Calculated properties

- α-cristobalite SiO2(101) surface with 4.9 single silanol groups per nm², band of the antisymmetric N-C stretch of CH3 bonded to N (mixed with the rock of CH3 bonded to N; the higher in wavenumber of 2 such; 2 modes per cell) at the reacting site after the step O-Mo(NMe2)3* → O-MoH(NMe2)2* + MeN=CH2 (earlier: Mo(NMe2)4 binds at O-H and loses NMe2 as HNMe2), 1.6 nm² cell: DFT (PBEsol) (remark: the product may have lower forms) bond length averaged over the stretching bonds 1.452 Å